At the PET-OMAD-S (machine-learned potential) level, the (010) surface plane of HfZrNbN₃ (space group Imm2) (6.7 Å thick layer) shows a surface energy σ of 1.3 J/m². At the DFT (PBE) level, a neutral V_Y center (site 3 of 3) in Y₃LuO₆ (space group R3) (30-atom host supercell, chemical potentials taken from the elemental phases) shows a defect formation enthalpy ΔHf of 13.0 eV. At the SevenNet-0 (machine-learned potential) level, InAu₃O₂ (space group Pmma) shows a V/N of 18 A^3/atom. According to GW (G0W0 from PBE), NaLiSi₄N₆ (space group Cm) has a calculated Eg of 6.4 eV. At the PET-MAD-S 1.6 (machine-learned potential) level, the (112̄0) surface plane of Zn₅Se₂Te₃ (space group R3m) (8.5 Å thick layer) shows a surface energy σ of 0.3 J/m². According to DFT (PBE), the (101̄0) surface plane of ZrTiN₂ (space group R3̄m) (5.4 Å thick layer) has a work function φ of 3.8 eV. At the DFT (PBEsol) level, Ga5AsSb4 (space group Cm) shows an elastic-constant Debye temperature TD of 265.7 K. According to HSE06@PBE, the (0001) surface plane of hexagonal lanthana (6.0 Å thick layer) has a calculated Eg of 5.4 eV. In experiments on bulk La2O3 (P-3m1), the band gap is 6.0 eV.